DFT results

formula; space group; theory; remark; ΔH_mix relative to AuHS (Aem2) and AuHSe (Aem2) [meV atom⁻¹]
Au4 H4 S3 Se1; #8; HSE06+D3(BJ); doubtful: the cell and its end members may not have kept one structure; 2.269